| crystal | symmetry | case | method | result |
|---|---|---|---|---|
| B$_2$GaNSb$_2$ | P3m1 | - | LDA | density of states within about 0.2 eV of the Fermi level 0.081 states/eV per atom |
| WC-type CTa | - | - | PBEsol | density of states within about 0.2 eV of the Fermi level 0.813 states/eV per atom; mean Fermi velocity 3.738 10⁵ m/s |
| CoMnO$_3$ | R$\bar{3}$ | - | LDA | density of states within about 0.2 eV of the Fermi level 0.644 states/eV per atom; largest spin moment on one atom 2.476 μB |
| Hf5Ni | P4/mmm | - | r²SCAN | density of states within about 0.2 eV of the Fermi level 0.956 states/eV per atom |
| PtSb$_2$ | Fm$\bar{3}$m | - | HSEsol | density of states within about 0.2 eV of the Fermi level 0.274 states/eV per atom; mean Fermi velocity 8.562 10⁵ m/s |
| Ag$_2$MgSi$_2$Sr | P$\bar{3}$m1 | - | LDA | density of states within about 0.2 eV of the Fermi level 0.408 states/eV per atom |
| CuHf | P4/nmm | - | WC | density of states within about 0.2 eV of the Fermi level 0.538 states/eV per atom; mean Fermi velocity 4.818 10⁵ m/s |
| Au$_2$CuNiSn$_2$ | Immm | at 16 GPa | MVS | density of states within about 0.2 eV of the Fermi level 0.351 states/eV per atom |
| ordered VW$_{0.5}$Mo$_{0.5}$ | Fm$\bar{3}$m | at 3 GPa | r2SCAN+SOC | density of states within about 0.2 eV of the Fermi level 0.741 states/eV per atom; mean Fermi velocity 5.958 10⁵ m/s |
| PtZn$_2$ | P$\bar{3}$m1 | - | AM05 | density of states within about 0.2 eV of the Fermi level 0.411 states/eV per atom; mean Fermi velocity 7.994 10⁵ m/s |
| B2 AlPt | - | - | WC | density of states within about 0.2 eV of the Fermi level 0.337 states/eV per atom; mean Fermi velocity 9.385 10⁵ m/s |
| CGe$_5$Si$_2$ | Cmm2 | - | rSCAN | density of states within about 0.2 eV of the Fermi level 0.056 states/eV per atom |